{"formula": "free-standing HfO2 slab (parent phase: antipolar orthorhombic Pbca, orientation: (010), cation layers: 6)", "case": "indexed with a = 10.0 Å, b = 5.2 Å, c = 5.0 Å, coverage of 2 HF per 50 Å² on each surface", "xc": "r2SCAN+rVV10", "remark": "not checked against measurements", "distance between cation planes 1 and 2, counting inward from the surface (average of top and bottom faces) [Å]": 2.579, "distance between cation planes 2 and 3, counting inward from the surface (average of top and bottom faces) [Å]": 2.617, "distance between cation planes 3 and 4, counting inward from the surface (average of top and bottom faces) [Å]": 2.604}
{"formula": "t-ZrO2 (110) slab in vacuum (P42/nmc, 6 cation layers)", "case": "indexed to lattice parameters 3.6, 3.6 and 5.2 Å, both faces N-substituted, each with 1 × (2 N for 3 O) per 26 Å² cell", "xc": "r2SCAN+rVV10", "remark": "not checked against measurements; it may have no barrier to the lower form; only metastable", "distance between cation planes 1 and 2, counting inward from the surface (average of top and bottom faces) [Å]": 2.482, "distance between cation planes 2 and 3, counting inward from the surface (average of top and bottom faces) [Å]": 2.551, "distance between cation planes 3 and 4, counting inward from the surface (average of top and bottom faces) [Å]": 2.516}
{"formula": "vacuum-separated Hf0.5Zr0.5O2 (110) slab containing 8 cation layers and constructed from the monoclinic structure (space group P21/c)", "case": "alternating Hf/Zr layers, 1 substitution(s) of 2 Cl for one O per 38 Å² cell on each side", "xc": "r2SCAN+rVV10", "remark": "not checked against measurements", "d_1,2 (cation layers numbered from the higher-E_vac surface) [Å]": 1.448, "d_2,3 (cation layers numbered from the higher-E_vac surface) [Å]": 2.151, "d_3,4 (cation layers numbered from the higher-E_vac surface) [Å]": 1.500, "d_4,5 (cation layers numbered from the higher-E_vac surface) [Å]": 2.124, "d_5,6 (cation layers numbered from the higher-E_vac surface) [Å]": 1.500, "d_6,7 (cation layers numbered from the higher-E_vac surface) [Å]": 2.148}
{"formula": "free-standing brookite TiO2(010) slab with 6 cation layers", "case": "indexed with a = 9.2 Å, b = 5.4 Å, c = 5.1 Å, coverage of 2 HF per 47 Å² on each surface", "xc": "r2SCAN+rVV10", "remark": "not checked against measurements; sensitive to the arrangement of H", "d_1,2 (cation layers numbered from the higher-E_vac surface) [Å]": 2.722, "d_2,3 (cation layers numbered from the higher-E_vac surface) [Å]": 2.729, "d_3,4 (cation layers numbered from the higher-E_vac surface) [Å]": 2.718, "d_4,5 (cation layers numbered from the higher-E_vac surface) [Å]": 2.729, "d_5,6 (cation layers numbered from the higher-E_vac surface) [Å]": 2.723}